DFT results

SnSb2Te4 (R-3m), holes / r²SCAN + SOC (remark: The undoped crystal's own electrons and holes change the coefficient by 10 μV/K or more up to 10¹⁸ per cm³ at 300 K, up to 10¹⁹ at 600 K and up to 10²⁰ at 900 K, and the second set's often at heavier doping and lower temperature too. Those values hang on the gap, and on giving electrons and holes the same relaxation time. r2SCAN usually makes a gap too narrow. HSE06 gives these bands a gap of 0.12 eV) / Seebeck coefficient at 300 K and a carrier concentration of 1e+18 cm⁻³: 193 μV/K / Seebeck coefficient at 300 K and a carrier concentration of 1e+19 cm⁻³: 227 μV/K / Seebeck coefficient at 300 K and a carrier concentration of 1e+20 cm⁻³: 128 μV/K / Seebeck coefficient at 300 K and a carrier concentration of 1e+21 cm⁻³: 34 μV/K